Computed values

Task: estimate the r²SCAN+D3(BJ) result for a neutral oxygen interstitial defect in Sb4 Se3 (R-3m) (28-atom cell).
Answer: max. displacement of host atoms 0.472 Å

Q: What does r²SCAN give for a neutral oxygen interstitial defect in Rh3 Zn1 (I4/mmm) (32-atom cell)?
A: The max. displacement of host atoms is 0.385 Å.

Task: estimate the r²SCAN result for a neutral hydrogen interstitial defect in Ge2 Ru1 Zr2 (P4/mbm) (30-atom cell).
Answer: max. displacement of host atoms 0.097 Å

Q: What does PBEsol give for the neutral chlorine vacancy (next to 1 Yb) in Cl4 Cs2 Yb1 (I4/mmm) (35-atom cell)?
A: The max. displacement of host atoms is 0.106 Å.

Task: estimate the r²SCAN result for a neutral zinc interstitial in Pd2 Sc3 Zn3 (P-62m) (24-atom cell).
Answer: max. displacement of host atoms 0.274 Å

Q: What does r²SCAN give for a neutral oxygen interstitial in O1 P1 Sc1 Sr1 (Pmc2$_{1}$) (32-atom cell)?
A: The max. displacement of host atoms is 0.415 Å.

Task: estimate the PBEsol result for a neutral Te interstitial in La5Ge2Te (Fmmm) (32-atom cell).
Answer: max. displacement of host atoms 1.159 Å

Q: What does r²SCAN give for a neutral hydrogen interstitial defect in Ge1 Si11 (R3) (48-atom cell)?
A: The max. displacement of host atoms is 0.444 Å.